Computed values

| formula | symmetry | case | theory | remark | fault energy [mJ/m²] |
|---|---|---|---|---|---|
| InAs | F-43m | intrinsic stacking fault on (111) | HSE06 on r²SCAN geometries | the cell has little or no gap | 26.8 |
| intrinsic stacking fault on the (111) plane of an fcc Cu0.917Ga0.083 random solid solution | - | without segregation | PBEsol on r²SCAN geometries | the same calculation in r2SCAN missed its lab check | 1.5 |